Computed values

At the r2SCAN level, ordered Hf$_{0.5}$Ti$_{0.5}$O$_2$ [No. 13] shows a clamped-ion permittivity ε$_∞$ computed with the r2SCAN functional of 5.39.